Calculated properties

r2SCAN run on amorphous InGaZnO4 (cooled at 270 K/ps), In atom (bonded to 5 O at 2.03 to 2.29 Å), defect-free, quenched sample 3 (remark: such values missed their lab check, which had only other elements; a learned potential made the glass) finished: quadrupole coupling C_Q of ¹¹⁵In = -229 MHz, field-gradient asymmetry η = 0.38
PBEsol run on hydroxylated (101) face of α-cristobalite SiO₂ with 4.9 OH nm⁻² present as single silanols, band of the antisymmetric Hf-Cl stretch of Cl bonded to Hf (one mode per cell) at the reacting site before the step O-HfCl3* + NH3 → O-HfCl2(NH2)* + HCl (earlier: HfCl4 binds at O-H and loses Cl as HCl), 1.6 nm² cell finished: mean length of the stretching bonds = 2.369 Å